When Pd incorporated on the Cd sublattice (Pd_Cd) in magnesium cadmium telluride (Mg₃CdTe₄) (No. 215) (ordered phase of the alloy) is calculated with DD-RSH-CAM, the Pd–Te nearest-neighbour bond length for charge +1 is 2.67 Å, the distance of the Pd atom from the lattice site, charge +1 is 0.02 Å, the Pd–Te nearest-neighbour bond length for charge -1 is 2.75 Å, the distance of the Pd atom from the lattice site, charge -1 is 0.01 Å, the Pd–Te nearest-neighbour bond length for charge -2 is 2.70 Å and the distance of the Pd atom from the lattice site, charge -2 is 0.02 Å.